Simulation summary

| Compound | System | Method | Remark | Energy of the interstitial C above the most stable state of C there [eV] |
|---|---|---|---|---|
| C diffusion along the coincidence interface of Cu(111) with bcc Ta(110) | 14:10 coincidence cell, rotation angle 10.2°, Ta strained by 3.1% and -2.7% | RPBE | the same calculation in r2SCAN missed its lab check; an idealized interface; may depend on the cell's width; the defect probably lies lower away from the interface | 0.00 |